Simulation summary

NaTlNiF$_6$ (P-31c, #163) / r2SCAN+U / Na RMS displacement per axis at 298 K: 0.124 Å / Tl RMS displacement per axis at 298 K: 0.115 Å / Ni RMS displacement per axis at 298 K: 0.102 Å / F RMS displacement per axis at 298 K: 0.130 Å
YNbO4 (I41/amd) / r2SCAN / Y RMS displacement per axis at 298 K: 0.075 Å / Nb RMS displacement per axis at 298 K: 0.071 Å / O RMS displacement per axis at 298 K: 0.107 Å